Simulation summary

compound	symmetry	theory	remark	E_f [eV/atom]
AuAg3In	#160	r2SCAN+SOC	doubtful: it includes the strain energy of another functional's geometry	0.01
MgCd3STe3	P3m1	DFT-r2SCAN	-	-0.76
CsRbMnI6	#216	MS0	-	-1.10
Zn4Hg4TeSSe6	#6	DFT (LDA)	doubtful: it includes the strain energy of another functional's geometry	-0.38
FeCo5Ni2	#139	DFT-HSE06	doubtful: it includes the strain energy of another functional's geometry	-0.15
Mg3Y3IrPt2	#189	MACE-MPA-0 (machine-learned potential)	-	-0.86
In3AlAs2Sb2	R3m	DFT-PBEsol	-	-0.11
CuPtF6	R-3	DFT-r2SCAN	-	-1.63
CaCoO2	#65	r2SCAN+rVV10	-	-2.08
SrSnS2	#11	PET-OMat-S (machine-learned potential)	-	-1.28
Ti3AlN	#63	DFT-PBEsol	-	-1.08
Sr5Mg	#189	BLYP	-	-0.01
Pd6AgAl2	Fmmm	MS2	doubtful: it includes the strain energy of another functional's geometry	-0.54
ZrTiNbSb	#139	DFT-PBEsol	-	-0.39
Zr6RuIn	#148	DFT-HSE06	doubtful: it includes the strain energy of another functional's geometry	-0.27
Li2Ba2ZrS5	#12	DFT-HSE06	-	-1.94
InGa4PN3Sb	#8	PET-OMat-S (machine-learned potential)	-	-0.12
ZrNbTe4	#12	DFT-r2SCAN	doubtful: it includes the strain energy of another functional's geometry	-0.75
Cs2SrSn2Se4	#12	DFT-PBEsol	-	-1.10
GeSiC2	#40	DFT-PBEsol	-	0.81
Y6SiS5	#12	PET-OMat-S (machine-learned potential)	-	-1.85
Y2SnS	#141	vdW-DF2	-	-1.38
NaMg2AlSe4	#121	DFT-PBEsol	-	-1.09
Mg6Y6Rh2Ag2ZnAu	#174	TM	doubtful: it includes the strain energy of another functional's geometry	-0.41
TiV3ZnAlC2	Cm	DFT-HSE06	doubtful: it includes the strain energy of another functional's geometry	-0.61
Co4PdNi3	#12	DFT-r2SCAN	-	0.03
Y2LuAu5	#38	optB88-vdW	doubtful	-0.85
CoCuSn4	#123	PET-OMat-S (machine-learned potential)	-	-0.02
Ca3MgTi4O12	#6	DFT-PBEsol	-	-3.20
AlInGa4Te3S3	#8	PBEsol+D3	doubtful: it includes the strain energy of another functional's geometry	-0.50
MgRh2Si	#225	MACE-MPA-0 (machine-learned potential)	-	-0.77
Pd7InSb2As2	#12	DFT-PBEsol	doubtful: it relaxed to a cell whose proportions differ from the given one's by over 8%	-0.39